First-principles data

| Crystal | System | Theory | Remark | Shortest adsorbate–surface C–W distance [Å] | Shortest adsorbate–surface H–W distance [Å] | Shortest adsorbate–surface Al–O distance [Å] | Largest adsorption-induced change in Al-C bond length [Å] | Largest adsorption-induced change in C-H bond length [Å] |
|---|---|---|---|---|---|---|---|---|
| AlMe3 adsorbed on W(110), with half a layer of O in threefold hollows (2×1) | molecularly adsorbed at 0.88 per nm² | r2SCAN+rVV10 | at best metastable, as a reacted form is lower in r2SCAN+rVV10 | 2.30 | 2.22 | 1.85 | 0.250 | 0.026 |